First-principles data

Crystal & Symmetry & Method & Result & measured \\
\hline
MgCu2-type Al$_2$Ca & - & PBE & mass density 2.43 g cm⁻³; signed distance to the hull of all other phases (positive above) -31 meV/atom; atomisation energy per atom 3.25 eV atom⁻¹; Fermi-level density of states 0.45 per eV per atom & density = 2.405 g/cm³ (X-ray density) \\
AgAlF$_6$Mg & P4$_2$/mmc & r2SCAN & mass density 4.16 g cm⁻³; signed distance to the hull of all other phases (positive above) 22 meV/atom; atomisation energy per atom 4.73 eV atom⁻¹ & - \\
O$_6$Se$_2$Th & C2/m & r²SCAN+rVV10 & mass density 4.60 g cm⁻³; signed distance to the hull of all other phases (positive above) 91 meV/atom; atomisation energy per atom 5.13 eV atom⁻¹ & - \\
Na$_2$PtS$_2$ & Immm & r2SCAN & mass density 5.09 g cm⁻³; signed distance to the hull of all other phases (positive above) 17 meV/atom; atomisation energy per atom 3.76 eV atom⁻¹ & - \\
Lu$_2$O$_5$SrZn & I4/mcm & r2SCAN & mass density 8.60 g cm⁻³; signed distance to the hull of all other phases (positive above) 77 meV/atom; atomisation energy per atom 6.02 eV atom⁻¹ & - \\
CdMgNi$_4$ & F-43m & PBEsol & mass density 8.01 g cm⁻³; Fermi-level density of states 0.99 per eV per atom & - \\
BKNa$_2$O$_3$ & Pmmn & PBE & mass density 2.46 g cm⁻³; signed distance to the hull of all other phases (positive above) -15 meV/atom; atomisation energy per atom 4.63 eV atom⁻¹ & - \\
CuFe$_2$S$_6$ & Pmn2$_1$ & PBE & mass density 4.62 g cm⁻³; signed distance to the hull of all other phases (positive above) 49 meV/atom; atomisation energy per atom 3.87 eV atom⁻¹; Fermi-level density of states 0.23 per eV per atom & - \\